| Formula | Space group | Case | Functional | Remark | Result |
|---|---|---|---|---|---|
| As + Kr system (two neutral atoms in free space) | - | lowest electronic state found, head-on collision, by centre-of-mass energy | scalar-relativistic Hartree-Fock | not checked against measurements | r_min(E = 1000 eV) 0.614 Å; r_min(E = 3000 eV) 0.4277 Å |
| dissociative electron attachment to gas-phase Hf(SH)4 yielding rearranged Hf(SH)3⁻ and SH | - | - | CCSD(T)//ωB97X-D3(BJ) | not checked against measurements | Eth (thermochemical, 0 K) 0.48 eV |
| 4H-silicon carbide | - | N–H complex (N_i–H_i), 4H polytype, charge 0, Cs symmetry, local vibrational mode: the 5th highest of 8 | r2SCAN meta-GGA | - | H→D isotope shift of the defect's harmonic vibrational frequency -58.5 cm⁻¹; harmonic H/D frequency ratio with the defect's H replaced by D 1.059; harmonic wavenumber shift Δν for ¹⁵N-for-¹⁴N substitution at the defect's nitrogen atom -24.0 cm⁻¹ |
| amorphous oxide of In and Zn in the atomic ratio 1:3 | - | In atom (bonded to 5 O; to 6 O without the defect; 2.46 Å from the defect) at an O vacancy holding one H (charge -1; as H on metal; the missing O was bonded to 1 In and 3 Zn; nearest metals Zn at 2.0 Å, Zn at 2.1 Å, Zn at 2.4 Å, In at 2.5 Å and Zn at 3.1 Å) | HSE06 on r2SCAN geometries | such values missed their lab check, which had only other elements; a learned potential made the glass; it may ionize in a larger cell; metals trap two of the electrons, and in HSE06 such forms are almost never as stable as charge +1; includes a lasting rearrangement of the glass | ¹¹⁵In quadrupolar coupling constant C_Q 345 MHz |
| bare rutile TiO2(110) | - | reaction Ti* + CH3COOH(g) → Ti(CH3COO)* + H* (on O) at a top Ti atom (originally bonded to 5 O), 1.15 nm² cell | ωB97M-V//r2SCAN+rVV10 | not checked against measurements; sensitive to the slab's thickness | ΔE_rxn for the ligand-uptake step -2.32 eV |
| vacuum-separated ZrO2 (010) slab containing 6 cation planes and constructed from the antipolar orthorhombic structure (space group Pbca) | - | indexed on a 10.1 × 5.3 × 5.1 Å cell, with 2 × (O replaced by 2 F) on each face per 51 Å² cell | r2SCAN+rVV10 | not checked against measurements; the k-mesh can miss a band edge | two-surface average ionization energy (IE) 8.23 eV; electron affinity χ (two-surface average) 3.94 eV; computed bandgap energy (counting any surface states) 4.30 eV |
| bond cleavage in gaseous ZrI3⁻ yielding ZrI2⁻ and a neutral I atom | - | - | ωB97M-V//ωB97X-D3(BJ) | not checked against measurements; includes a large, rough spin-orbit shift; a ground state's spin is unsure | energy of dissociation at 0 K 3.76 eV |
| amorphous In-Ga-Zn oxide (In:Ga:Zn = 5:1:3) | - | O atom (neighbours Zn at 1.92 Å (which has 5 O), Zn at 2.04 Å (4 O), In at 2.17 Å (5 O), In at 2.18 Å (6 O); 2.52 Å from the defect) at interstitial H (charge -1; as H on metal; nearest metals In at 1.9 Å, In at 2.1 Å, Ga at 2.2 Å, Zn at 3.0 Å and Zn at 3.1 Å) | HSE06 ΔSCF on r2SCAN geometries | not checked against measurements; a learned potential made the glass; usually not the lowest form at this charge; without the cell's charged background, about 0.2 eV higher per unit of positive charge | O 1s BE shift vs. mean O BE of the defect-free film -0.12 eV |
| CH3N* → CH2N* + H* on the Si-terminated NbSi2(10-12) surface | - | - | rev-vdW-DF2 | this method missed its lab check; the surface itself rearranges | forward barrier Ea,fwd, referenced to the adsorbed reactant 0.91 eV |
| 2H-WS2 | P63/mmc | In on W's site | DD-RSH-CAM | this method missed its lab check | acceptor level (0/1-) above Ev 0.42 eV; acceptor level (0/1-) below Ec 1.20 eV; double acceptor level (1-/2-) above Ev 1.14 eV; double acceptor level (1-/2-) below Ec 0.48 eV |
| a shorted capacitor of polar (Pca21) HfO2 (001) between V(110) electrodes | - | 8 cation planes thick, bcc V strained to fit the film, abrupt single-domain model, polarization counted from cubic fluorite | r2SCAN+rVV10 | not checked against measurements | normal component of the electric field within the film (negative if directed against the polarisation) -2.1 MV/cm |
| CH2NH2* → CH2* + NH2* on the Si-terminated HfSi(210) surface (b < c < a) | - | - | RPBE//rev-vdW-DF2 | not checked against measurements | reaction energy with each species adsorbed separately -0.61 eV |
| N/RuAl(110) with 1.0 N atoms nm⁻² adsorbed on the originally clean surface | - | reaction N(g) → N(surface), 1.00 nm² cell | r2SCAN+rVV10 | this method missed its lab check; r2SCAN+rVV10's magnetism here may be an artefact | avg. reaction energy, zero to current coverage -5.78 eV |
| hydroxylated wurtzite ZnO(0001), with 5.6 bridging OH per nm², after adsorbing 3.7 HF per nm² | - | 1.08 nm² cell | r2SCAN+rVV10 | a rebuilt layer, which a real surface needn't reach; from a provisional projection; the polar slab has an unscreened field | mean H-O ICOHP for added H bonded to 1 O -8.94 eV; ICOBI bond index of the H–O bonds, averaged over added H with O coordination number 1 0.71 |
| [MoO2(H2PO4)2(OH)(H2O)]⁻(aq) | - | distorted octahedral, singlet, ligand bound by 2 phosphoryl O, protonated at phosphoryl O ×4; ligand, in any protonation state: phosphate | ωB97M-V/SMD//B3LYP-D4 with no outer waters | - | lowest Wiberg bond order from Mo to the ligand's phosphoryl O 0.27; highest Wiberg bond order from Mo to the ligand's phosphoryl O 0.48; lowest Mo–oxo Wiberg bond index 1.74; largest Wiberg index of the Mo–oxido bonds 1.76; Wiberg bond order of the Mo–hydroxide bond 0.77; Wiberg index of the molybdenum–water bond 0.17 |
| BaF2(111) | - | reaction Ba* + 2 F* + HI(g) → Ba vacancy + BaFI(g) + HF(g) at a top Ba atom (originally bonded to 7 F), 1.48 nm² cell | ωB97M-V//r2SCAN+rVV10 | r2SCAN+rVV10 missed its lab check on which materials etch | energy of the overall reaction per atom removed 5.70 eV |
| Si(100) 2×1 with both atoms of every dimer bearing one H | - | etch step (*Ge)2(*SiH)SiF + HF(g) + H2O(g) → (*Ge)(*SiH)SiF2 + *GeH + H2O(g) (HF breaking the Si-Ge back bond, with H2O as the proton's relay; Ge in place of two of the site's Si neighbours), 1.18 nm² cell | r2SCAN+rVV10 | - | product-state length of the new Si-F bond 1.60 Å; product-state length of the new Ge-H bond 1.54 Å |
| gaseous Rh(PF3) | - | name: (trifluorophosphine)rhodium | ωB97M-V//ωB97X-D3(BJ) | - | Rh 4d weight in the excess-electron MO of the relaxed anion 99 %; rms radius of the anion orbital holding the extra electron after geometry relaxation 1.1 Å |
| Cl in place of one Ni atom 2.1 Å below the Al/Ni-terminated NiAl(110) surface | - | - | rev-vdW-DF2 | - | Cl height above the topmost atoms of the clean surface -1.55 Å; off-centre displacement of the chlorine atom 0.59 Å; closest chlorine–nickel contact distance 2.55 Å; closest chlorine–aluminum contact distance 2.57 Å; q_Bader(Cl) -1.06 e; maximum atomic displacement d_max in the host 0.50 Å |
| Ni3ZnB2 | C2/m | r2SCAN structure, axes b < c < a | HSE06 + Boltzmann transport with a constant mean free path | the same calculation in r2SCAN missed its lab check | apparent carrier concentration from the magnitude of the mean Hall coefficient at 295 K 23.5 ×10²² cm⁻³; Hall mobility per nm of mean free path at 295 K 0.179 cm²/(V s) |
| phi-AgIn2 | I4/mcm | averaged over orientations, single crystal with fully diffuse surfaces | PBEsol + a Boltzmann size-effect model | not checked against measurements; its bulk resistivity comes from a calculation that missed its lab check | square-wire resistivity at 295 K and 5 nm linewidth 28.2 μΩ cm; square-wire resistivity at 295 K and 10 nm linewidth 18.8 μΩ cm; square-wire resistivity at 295 K and 20 nm linewidth 14.0 μΩ cm; square-wire resistivity at 295 K and 50 nm linewidth 11.3 μΩ cm |
| α-titanium aluminum carbide 312 | - | r2SCAN structure | HSE06 + Boltzmann transport with a constant mean free path | the same calculation in r2SCAN missed its lab check; so anisotropic that a polycrystal's value can lie far from the mean | ordinary Hall coefficient for B ∥ a and ωcτ ≪ 1 at 295 K (RH < 0 for electrons) 3.64 ×10⁻¹⁰ m³/C; weak-field ordinary Hall constant at 295 K for a c-axis field (positive if hole-like) 3.15 ×10⁻¹⁰ m³/C; orientationally averaged weak-field ordinary Hall coefficient at 295 K 3.48 ×10⁻¹⁰ m³/C |
| fcc Rh(111) / δ-Ni2Si(010) junction | - | listed from the bottom up, matched at 11:2 surface cells, strained by up to 1.7%, each crystal's close-packed rows turned from the last one's by 1° | r2SCAN meta-GGA | an idealized interface | interlayer distance, lower Rh to upper Ni2Si 2.09 Å; shortest Rh-Si distance between the lower Rh and the upper Ni2Si 2.34 Å; shortest Rh-Ni distance between the lower Rh and the upper Ni2Si 2.42 Å |
| slab model of the orthorhombic Pca21 HfO2 (111) surface (free-standing, 5 cation layers) | - | polar axis c, with 2 × (OH⁻ added on the positive face and H⁺ added on the negative face) per 45 Å² cell | one-shot HSE06 on r2SCAN+rVV10 orbitals and geometries | not checked against measurements | bulk energy difference ΔE, parent phase minus monoclinic (P21/c) phase 71.9 meV per cation |